DFT results

Calculations on LiZn2AlSe4 (space group I-42m) with G0W0 with spin-orbit coupling yield a calculated band gap E$_g$ of 3.5 eV.
With G0W0 with spin-orbit coupling, we obtain for ZnAlAsSe (space group Pmm2, no. 25) a calculated band gap E$_g$ of 2.2 eV.